C2 Si1 Ta1 (P3m1, no. 156), ordering with P3m1 symmetry, 38% of pairs unlike | DFT (PBE) | density: 7.776 g/cm³ | mean distance to the nearest neighbour: 1.971 Å | lattice constant a: 3.231 Å | lattice constant c: 22.02 Å
Al2 B2 N3 Sb1 (Amm2, no. 38) | DFT (PBE) | density: 3.392 g/cm³ | mean distance to the nearest neighbour: 1.671 Å | lattice constant a: 2.916 Å | lattice constant b: 7.782 Å | lattice constant c: 10.33 Å | mean distance from the Sb site to its 2 nearest neighbours: 2.545 Å
Li3GeC2 (Imm2) | DFT (PBE) | density: 2.084 g/cm³ | mean distance to the nearest neighbour: 1.895 Å | lattice constant a: 4.020 Å | lattice constant b: 5.664 Å | lattice constant c: 16.44 Å | mean distance from the Ge site to its first shell of neighbours: 1.783 Å
B2 C1 Ge1 Sn1 (Ima2, no. 46), external pressure of 9 GPa | DFT (PBEsol) | density: 5.813 g/cm³ | mean distance to the nearest neighbour: 1.808 Å | mean distance from the Sn site to its 14 nearest neighbours: 2.870 Å
Ir1 Ru1 (P3m1, no. 156) | DFT (PBEsol) | density: 17.78 g/cm³ | mean distance to the nearest neighbour: 2.641 Å | lattice constant a: 2.710 Å | lattice constant c: 17.23 Å | mean distance from the Ir site to its 12 nearest neighbours: 2.694 Å
rock-salt MgS | rev-vdW-DF2 | density: 2.667 g/cm³ | mean distance to the nearest neighbour: 2.599 Å | lattice constant a: 5.197 Å | mean distance from the Mg site to its 2 nearest neighbours: 2.599 Å [experiment: density 2.68 g/cm³ (cubic, 298 K), a = 5.203 Å (rock salt, 300 K, X-ray diffraction)]
Ba1 Ga2 O6 Zr1 (R32, no. 155) | DFT (PBEsol) | density: 6.650 g/cm³ | mean distance to the nearest neighbour: 2.030 Å | lattice constant a: 5.480 Å | lattice constant c: 13.37 Å | mean distance from the Ba site to its 3 nearest neighbours: 2.495 Å
Bi1 Cs2 H6 Rb1 (Fm$\bar{3}$m, no. 225) | r2SCAN meta-GGA | density: 3.903 g/cm³ | mean distance to the nearest neighbour: 2.496 Å | lattice constant a: 9.878 Å | mean distance from the H site to its first shell of neighbours: 2.168 Å